DFT results

AgBi5Te2 (P-3m1, trigonal)
functional: r2SCAN+rVV10
formation energy from the elements: -0.09 eV per atom

Cs2Te2S (Pnma, orthorhombic)
functional: HSEsol
formation energy from the elements: -0.88 eV per atom

TlErSe2 (R-3m, rhombohedral)
functional: r2SCAN+rVV10
formation energy from the elements: -1.60 eV per atom

Cu3OF4 (C2/c, monoclinic)
functional: HSE06 hybrid DFT
formation energy from the elements: -1.57 eV per atom

Fe2Co3Al (P-3m1, trigonal)
functional: r2SCAN meta-GGA
formation energy from the elements: -0.34 eV per atom

Ba2BiHfO6 (Fm-3m, cubic)
functional: r2SCAN meta-GGA
formation energy from the elements: -2.75 eV per atom

K4ZnGa12P10 (I-43m, cubic)
functional: r2SCAN meta-GGA
formation energy from the elements: -0.48 eV per atom

Ba2Hf2(O2)F10 (C2/m, monoclinic)
functional: r2SCAN+rVV10
formation energy from the elements: -3.88 eV per atom

KCo2As2 (I4/mmm, tetragonal)
functional: r2SCAN meta-GGA
formation energy from the elements: -0.38 eV per atom

BaPr5P4 (P-3m1, trigonal), no spin
functional: r2SCAN+rVV10
formation energy from the elements: -1.38 eV per atom

FeSeS (Pmn21, orthorhombic)
functional: r2SCAN+rVV10
formation energy from the elements: -0.43 eV per atom

K6SrI8 (Fm-3m)
functional: r2SCAN meta-GGA
formation energy from the elements: -1.76 eV per atom

Ba2Mg4Bi3Sb (P3m1, trigonal)
functional: r2SCAN meta-GGA
formation energy from the elements: -0.84 eV per atom

GeB2O5 (P21/c, monoclinic)
functional: HSE06 hybrid DFT
formation energy from the elements: -2.05 eV per atom

FeCoB2 (Pmmn, orthorhombic)
functional: r2SCAN meta-GGA
formation energy from the elements: -0.26 eV per atom

CuAu2TaTe4 (P-42m, tetragonal)
functional: r2SCAN+rVV10
formation energy from the elements: -0.23 eV per atom

Mg2SnSe4 (Pnma, orthorhombic)
functional: r2SCAN+rVV10
formation energy from the elements: -1.02 eV per atom

Si2C5 (Pna21, orthorhombic)
functional: r2SCAN meta-GGA
formation energy from the elements: 1.07 eV per atom

CuInSiTe4 (I-4, tetragonal)
functional: r2SCAN meta-GGA
formation energy from the elements: -0.24 eV per atom

CaIn2O (P4/nmm, tetragonal), no spin
functional: r2SCAN meta-GGA
formation energy from the elements: -1.55 eV per atom

MgZn2As2 (P-3m1, trigonal)
functional: r2SCAN+rVV10
formation energy from the elements: -0.43 eV per atom

MoB2 (P63/mmc)
functional: r2SCAN meta-GGA
formation energy from the elements: -0.34 eV per atom
lab value: MoB2 (phase not stated): formation enthalpy = -23 kcal/mol (298 K)

RbB18N18(N3) (Pm)
functional: r2SCAN meta-GGA
formation energy from the elements: -1.25 eV per atom

CsCuO (I41/amd, tetragonal)
functional: r2SCAN meta-GGA
formation energy from the elements: -0.96 eV per atom

TmCr6GaGe5 (Pm, monoclinic)
functional: r2SCAN meta-GGA
formation energy from the elements: -0.19 eV per atom

ZnP2N4 (I-4)
functional: r2SCAN meta-GGA
formation energy from the elements: -0.56 eV per atom

Na2Ca2N (R-3m, rhombohedral)
functional: r2SCAN meta-GGA
formation energy from the elements: -0.53 eV per atom

protoenstatite (MgSiO3)
functional: r2SCAN meta-GGA
formation energy from the elements: -3.06 eV per atom
lab value: formation enthalpy = -3086.2 kJ/mol for Mg2Si2O6 (protoenstatite, 298 K)

BaMgSn (P4/nmm)
functional: rev-vdW-DF2
formation energy from the elements: -0.64 eV per atom

LiMgB2H (R3m)
functional: DFT (PBEsol)
formation energy from the elements: -0.15 eV per atom

TlYS2 (P63/mmc, hexagonal)
functional: r2SCAN meta-GGA
formation energy from the elements: -1.74 eV per atom

CsCdInSb2 (P3m1, trigonal)
functional: r2SCAN+rVV10
formation energy from the elements: -0.40 eV per atom